| Compound | Space group | System | Theory | Remark | Result |
|---|---|---|---|---|---|
| Cs2Ca2PAs | P4mm | substitutional Na on the Ca site, 1 in 8 | r2SCAN meta-GGA | - | unit-cell parameter a 5.128 Å; c-axis length 8.188 Å; avg. dopant–NN distance (4 neighbors) 2.990 Å; relative change in volume per atom -0.285 % |
| Hf5Te4 | I4/m | substitutional Y on the Hf site (12-fold site), 10% Y | r2SCAN meta-GGA | - | unit-cell parameter a 10.93 Å; c-axis length 3.734 Å; avg. dopant–NN distance (12 neighbors) 3.196 Å; relative change in volume per atom 2.385 % |
| Fe4IrCoSi2 | P-4m2 | - | DFT (PBEsol) | - | unit-cell parameter a 3.985 Å; c-axis length 5.664 Å |
| Cs3Au2I | P4/mmm | substitutional Cl on the I site, 1 in 4 | r2SCAN meta-GGA | - | unit-cell parameter a 4.373 Å; c-axis length 13.05 Å; avg. dopant–NN distance (14 neighbors) 4.048 Å; relative change in volume per atom -2.418 % |
| cesium aluminum chloride | Pnma | substitutional S on the Cl site (site 1 of 3), 1 in 32 | HSE06 hybrid DFT | - | unit-cell parameter a 11.85 Å; cell length b 7.276 Å; c-axis length 9.710 Å; mean distance between the dopant and the closest atom 2.226 Å; relative change in volume per atom 0.504 % |
| Pd2CuAl | I4/mmm | - | DFT (PBEsol) | - | unit-cell parameter a 3.997 Å; c-axis length 6.711 Å |
| KHO | P2_1/c | substitutional Cs on the K site, 1 in 24 | HSE06 hybrid DFT | doubtful: the cells may differ in a second way, such as a distortion that only some of them made, so their differences needn't come from the stated change | unit-cell parameter a 5.776 Å; c-axis length 7.975 Å; relative change in volume per atom 1.412 % |
| Al2SSe2 | I4_1md | substitutional Cl on the S site, 1 in 6 | r2SCAN meta-GGA | - | unit-cell parameter a 7.057 Å; c-axis length 11.12 Å; avg. dopant–NN distance (2 neighbors) 2.317 Å; relative change in volume per atom 1.048 % |
| Ag2HgO4 | I4_1/a | substitutional Zn on the Ag site, 1 in 8 | HSE06 hybrid DFT | - | unit-cell parameter a 5.974 Å; c-axis length 9.935 Å; avg. dopant–NN distance (4 neighbors) 1.931 Å; relative change in volume per atom -1.098 % |
| MgAu3Cu | C2/c | substitutional Sn on the Mg site, 1 in 6 | r2SCAN meta-GGA | - | unit-cell parameter a 4.794 Å; cell length b 14.75 Å; c-axis length 4.794 Å; avg. dopant–NN distance (12 neighbors) 2.918 Å; relative change in volume per atom 1.392 % |
| CrPd2Au | P4/mmm | - | r2SCAN meta-GGA | - | unit-cell parameter a 4.002 Å; c-axis length 3.855 Å; ρ_calc 12.42 g cm⁻³; mean nearest-neighbor separation 2.778 Å; mean bond length at the Au site for 12-fold coordination 2.795 Å |
| VMoF6 | R-3 | - | HSE06 hybrid DFT | - | unit-cell parameter a 5.315 Å; c-axis length 13.79 Å; ρ_calc 3.853 g cm⁻³; mean nearest-neighbor separation 1.954 Å; minimum nearest-neighbour distance 1.941 Å |
| digallium pentatelluride | I4/m | substitutional Hg on the Ga site, 1 in 16 | r2SCAN meta-GGA | - | unit-cell parameter a 8.117 Å; c-axis length 6.971 Å; avg. dopant–NN distance (4 neighbors) 2.835 Å; relative change in volume per atom -0.021 % |
| indium(III) arsenate | I4_1/amd | - | r2SCAN meta-GGA | - | unit-cell parameter a 6.847 Å; c-axis length 6.227 Å |
| Y4SiGeS2 | I-4m2 | substitutional Bi on the Ge site, 1 in 4 | r2SCAN meta-GGA | - | unit-cell parameter a 5.749 Å; c-axis length 11.52 Å; avg. dopant–NN distance (6 neighbors) 2.990 Å; relative change in volume per atom 1.696 % |
| Ta5Mo3 | Pmm2 | substitutional W on the Mo site (next to 2 Mo and 6 Ta), 1 in 12 | r2SCAN meta-GGA | - | unit-cell parameter a 3.216 Å; cell length b 6.455 Å; c-axis length 6.560 Å; avg. dopant–NN distance (8 neighbors) 2.777 Å; relative change in volume per atom 0.055 % |